Sr2GeNAs (P2_1/m, #11) by PET-MAD-S 1.6 (machine-learned potential) → polycrystalline shear modulus in the Voigt-Reuss-Hill approximation 28.43 GPa, E_VRH 72.35 GPa, νH 0.272, polycrystalline longitudinal sound velocity 4.359 km/s, transverse sound velocity vt of the polycrystalline aggregate 2.438 km/s, Debye temperature from elastic constants 282.6 K
Mn8Os2SiGe (C2/m) by r2SCAN → average DOS within approximately ±0.4 eV of the Fermi level 0.671 states/eV per atom, near-EF spin polarization -0.84 %, largest on-site spin moment 3.432 μB
AlY, (001) surface slab, about 11 Å thick, with Ga for the outermost Al by HSE06 → WF 3.37 eV
MgZrRhAl (F-43m), neutral Rh-on-Mg antisite, 32-atom cell by r2SCAN → calculated highest occupied to lowest unoccupied eigenvalue gap 0.000 eV